DFT results

DD-PBE0 on HSE06 geometries run on alpha-quartz silica, Si_i, charge +3, spin 1/2, about C1 symmetry, nucleus: Si with 3 O at 1.58 to 1.78 Å and 1 Si at 2.61 Å, part of the defect and with the most spin (remark: this charge is never the stable one; the isotropic part lacks core polarization) finished: isotropic ²⁹Si hyperfine parameter A_iso = -1943 MHz, anisotropic HF interaction constant b for ²⁹Si (defined by A∥ = a + 2b) = -57.6 MHz
DFT (r2SCAN) run on low-density amorphous InGaZnO4 (4.75 g/cm³), Ga atom (bonded to 4 O; 3.52 Å from the defect) at interstitial H (charge -1; as a hydroxyl; nearest metals Zn at 2.6 Å, In at 2.7 Å, Ga at 2.7 Å, Zn at 2.8 Å and Ga at 2.9 Å) (remark: such values missed their lab check; a learned potential made the glass; metals trap two of the electrons, and in HSE06 such forms are almost never as stable as charge +1; includes a lasting rearrangement of the glass; the sign means little, as η is near 1) finished: NQCC C_Q for Ga-71 = -16.7 MHz, quadrupole asymmetry parameter η = 0.90